Within r²SCAN, the magnesium aluminum boride Mg₃Al₂B₁₀ (space group P6/mmm) is found to have a formation energy from the elements of -0.18 eV atom⁻¹.

the tantalum tungsten molybdenum nitride Ta₂WMoN₂ (space group P4mm) was studied in r²SCAN, where its formation energy from the elements equals -0.86 eV atom⁻¹.

Within r2SCAN+rVV10, the Na-Bi compound NaBi₃ (space group P4/mmm) is found to have a formation energy from the elements of -0.13 eV atom⁻¹.

Within r2SCAN+rVV10, patronite VS4 (space group C2/c) is found to have a formation energy from the elements of -0.66 eV atom⁻¹.

AsCuS₂Sc₂ (space group R3m) was studied in HSEsol, where its formation energy from the elements equals -1.54 eV atom⁻¹.

IrCuSb (space group P63/mmc) was studied in r2SCAN+rVV10, where its formation energy from the elements equals 0.15 eV atom⁻¹.

the Zr-Fe compound ZrFe₅ (space group F4̄3m) was studied in r²SCAN, where its formation energy from the elements equals -0.12 eV atom⁻¹.

F₃O₃Sb₂ (space group Amm2) was studied in r2SCAN+rVV10, where its formation energy from the elements equals -1.75 eV atom⁻¹.